{"formula": "Ge4Si", "sg": "C2/m", "case": "neutral Ge vacancy (site 4 of 4), 30-atom cell", "xc": "LDA", "largest spin moment on one atom [μB]": 0.000}
{"formula": "wurtzite aluminum arsenide", "sg": "#186", "case": "(10-10) slab, film 10.3 angstroms in thickness", "xc": "HSE06", "computed smallest direct gap [eV]": 2.388, "experimental value": "bulk AlAs (zincblende, F-43m): smallest direct gap = 2.95 eV (300 K)"}